BeSbO2F (P2_1, No. 4)
functional: hybrid DFT (HSE06)
theoretical electronic band gap: 5.08 eV

RbK3Cl4 (I4/m, No. 87)
functional: r²SCAN+rVV10
theoretical electronic band gap: 5.22 eV

HgZrTeO6 (P4_2nm, No. 102)
functional: r²SCAN+rVV10
theoretical electronic band gap: 1.99 eV

BaRuH8 (P4/nnc)
functional: hybrid DFT (HSE06)
theoretical electronic band gap: 4.57 eV

CsTlY2Te4 (P2/m, No. 10)
functional: r²SCAN+rVV10
theoretical electronic band gap: 1.63 eV

Be4C (I4/mmm, No. 139), spin polarization neglected
functional: DFT (r2SCAN)
theoretical electronic band gap: 0.00 eV

dibromine trioxide (P1, No. 1)
functional: hybrid DFT (HSE06)
theoretical electronic band gap: 3.10 eV

PbAl2Te4 (Cccm)
functional: r²SCAN+rVV10
theoretical electronic band gap: 1.75 eV